First-principles data

BeClI [Immm, No. 71], temperature: 300, bands: hse06, carriers: holes, doping: 19 / strained cells' stresses (r²SCAN+rVV10) / P-wave modulus M as provided to AMSET: 18 GPa
TiCuGa [P63/mmc] / r2SCAN (remark: the magnetic order is undecided) / magnetization M: 0.0 Bohr magnetons per atom
NbVS6 [P-1] / r²SCAN+rVV10 / enthalpy of formation: -0.8 eV per atom
Ba2TaO3N [Immm] / r2SCAN / electron effective mass m*: 0.31 m_e
BeSiZr [P63/mmc, No. 194] / r²SCAN+rVV10 / V/N: 14 Å^3/atom
Bi2TeO6 [P21/c] / r²SCAN+D4 / crystallographic density Dx: 9.04 g/cm³ / formation energy with respect to competing phases: -28 meV per atom
B2NaO6Rb2Sc [P-3m1, No. 164] / HSE06 / calculated minimum direct band gap: 5.62 eV / crystallographic density Dx: 3.81 g/cm³ / formation energy with respect to competing phases: 45 meV per atom
La2N3OTa [I4mm, No. 107] / PBEsol / low-frequency dielectric constant: 88
GaGeTe [P-3m1] / HSE06 / calculated VBM–CBM gap: 1.3 eV
CClY [C2/m, No. 12] / r²SCAN+rVV10 / transparency bandwidth above the lowest plasmon energy: 0.02 eV / spectral bandwidth of optical hyperbolicity: 2.17 eV / chroma C*: 15 / CIE 1976 lightness (L*): 65 / a*: 0.00 / color coordinate b*: 15
AlBeCuTe3 [I-42d, No. 122] / r2SCAN (remark: without LO-TO splitting) / ω_max(Γ): 470 cm⁻¹
MoSc2 [I4/mmm, No. 139] / r2SCAN / magnetization M: 0.0 Bohr magnetons per atom
Bi2CdSr [I4/mmm, No. 139] / r2SCAN / magnetization M: 0.0 Bohr magnetons per atom
ClO4V [P21, No. 4] / r2SCAN / high-frequency dielectric constant: 4.56
YB3O6 (yttrium metaborate) [P63/m, No. 176] / r2SCAN / low-frequency dielectric constant: 5
Al4B2O9 [Cmc21, No. 36] / HSE06 / calculated minimum direct band gap: 7.28 eV
Na3AsS4 (sodium tetrathioarsenate) [Pmn21, No. 31] / PBEsol / magnetization M: 0.0 Bohr magnetons per atom
Fr2MgH4 [C2/m] / r²SCAN+rVV10 / mean refractive index change per unit pressure: 46.76 10⁻³ per GPa / stress-optical constant C_max: 16.7 per TPa / highest AO figure of merit for longitudinal acoustic waves: 64.04 10⁻¹⁵ s³/kg / max. Brillouin FOM (n⁷p²/ρv): 374.5 10⁻⁹ m² s/kg
C6H6N4 [P-1, No. 2] / HSE06+D3 / enthalpy of formation: 0.0 eV per atom
Ba2Br6Ca [P-62m, No. 189] / r²SCAN+rVV10 / crystallographic density Dx: 4.77 g/cm³ / formation energy with respect to competing phases: 17 meV per atom / cohesive energy (E_coh): 4.18 eV per atom
Ba2CaO6Te [Fm-3m, No. 225] / Boltzmann equation in r²SCAN / off-diagonal share of κ_lat at room temperature with the r2SCAN meta-GGA: 7 % / mean κ_lat at room temperature obtained by solving the phonon Boltzmann equation with r2SCAN force constants: 2.99 W/mK / r2SCAN Boltzmann-transport lattice thermal conductivity anisotropy (highest/lowest direction) at room temperature: 1.00 / κ_lat along the lowest-conductivity axis (T = 300 K, BTE, r²SCAN): 2.99 W/mK / r2SCAN average phonon linewidth-to-frequency ratio at room temperature: 3.0 %
zinc blende copper monochloride, temperature: 600, doping: 21 / scattering in proportion to the density of states in r²SCAN with spin-orbit coupling / thermopower at 600 K for hole doping of 10²¹ cm⁻³ in the DOS scattering model: 121 uV/K
NaN3 (sodium azide) [Cm, No. 8] / r²SCAN, of the electrons alone, at long wavelengths / refractive index (RI): 1.526 / double refraction: 0.405 [experimental value: NaN3 (R-3m): refractive index 1.38 (in the basal plane), size of the birefringence 0.36 (at 589 nm)]
Br8PbSc2 [P2, No. 3] / rev-vdW-DF2 / magnetization M: 0.0 Bohr magnetons per atom
MgSi2O5 [P2/c] / r2SCAN / magnetization M: 0.0 Bohr magnetons per atom
SrRe2O8 (strontium perrhenate) [P21/c, No. 14] / r²SCAN, of the electrons alone, at long wavelengths / refractive index (RI): 1.616 / double refraction: 0.017
CaTe3Y2 [C2/m, No. 12] / r²SCAN+rVV10 / enthalpy of formation: -1.7 eV per atom
Br3Cl2I [C2/c, No. 15] / rev-vdW-DF2 / crystallographic density Dx: 3.46 g/cm³ / formation energy with respect to competing phases: 105 meV per atom
MoNiP8 [P-31c, No. 163] / r2SCAN / magnetization M: 0.0 Bohr magnetons per atom
IrP2Rh4Sc2 [P4/mmm, No. 123] / PBEsol / calculated VBM–CBM gap: 0.0 eV
AlC2LuMg [P3m1, No. 156] / r2SCAN / magnetization M: 0.0 Bohr magnetons per atom
ordered K0.5Na0.5Bi [P21/c, No. 14] / r²SCAN+rVV10 / V/N: 36 Å^3/atom